We ran optB88-vdW//rev-vdW-DF2 on CH₃OH(ads) on Cl-precovered Mo(110) with an Cl areal density of 8.9 × 10^14 cm⁻² (1.12 nm² cell) (remark: the same calculation in rev-vdW-DF2 missed its lab check on clean surfaces; it binds differently on the clean surface) and found that its adsorption energy relative to that on the clean surface (positive = destabilized) is 0.61 eV. When CH₃ adsorbed on the Rh(111) surface with 1.9 preadsorbed Cp ligands per nm² (1.57 nm² cell) is calculated with RPBE//rev-vdW-DF2 (remark: the same calculation in rev-vdW-DF2 missed its lab check on clean surfaces; the clean surface's cell may differ in width), the adsorption energy relative to that on the clean surface (positive = destabilized) is -0.01 eV.